Computed values

LDA predicts that a bilayer of α-In2Se3-type In2S3 (fourfold side up) on α-In2Se3-type In2S3 (fourfold side down) in AbBcA AcBbA stacking (layers pressed together at 2 GPa, registry given from bottom to top, anions as capital letters) (remark: not checked against measurements; a layer's own planes slip at some shifts, so it may keep its form only by symmetry) has an energy (enthalpy) relative to AbBcA BaCcB stacking of 216.15 meV per unit cell and an interlayer spacing between the facing atomic planes of 3.316 Å.